First-principles data

- zirconium ditelluride (ZrTe2) (P-3m1, No. 164), nanosheet, 1 layer: WC density of states N(E) averaged over approximately E_F ± 0.2 eV 0.342 states/eV per atom
- titanium (Ti) (Fm-3m, No. 225), (001) face, 10.3 Å film: DFT (PBE) density of states N(E) averaged over approximately E_F ± 0.2 eV 1.978 states/eV per atom
- Ta2NbN3 (Amm2, No. 38): DFT (PBEsol) density of states N(E) averaged over approximately E_F ± 0.2 eV 0.055 states/eV per atom, polycrystalline shear modulus in the Voigt-Reuss-Hill approximation 247.9 GPa, VRH Young's modulus 603.5 GPa, polycrystalline Poisson's ratio ν (Hill average) 0.217, longitudinal wave velocity of the polycrystalline aggregate 7.292 km/s, polycrystalline transverse sound velocity 4.382 km/s
- PdPtSTe (R3m, No. 160), nanosheet, 4 layers: DFT (r2SCAN) density of states N(E) averaged over approximately E_F ± 0.2 eV 0.525 states/eV per atom
- Heusler MnNi2Ge (Fm-3m): DFT (PBEsol) density of states N(E) averaged over approximately E_F ± 0.2 eV 0.673 states/eV per atom, ⟨v_F⟩ 4.029 10⁵ m/s, spin polarization around the Fermi energy -23.77 %, largest local magnetic moment (spin contribution) 3.421 Bohr magnetons
- W (Im-3m), (111) surface, 10.9 Å film: WC density of states N(E) averaged over approximately E_F ± 0.2 eV 0.468 states/eV per atom
- Ta2V3CN4 (I4/mmm, No. 139), (110) face, 6.3 Å film: DFT (PBEsol) density of states N(E) averaged over approximately E_F ± 0.2 eV 0.657 states/eV per atom
- AgAl (P-6m2), (11-20) surface, 8.8 Å film: WC (remark: doubtful) density of states N(E) averaged over approximately E_F ± 0.2 eV 0.408 states/eV per atom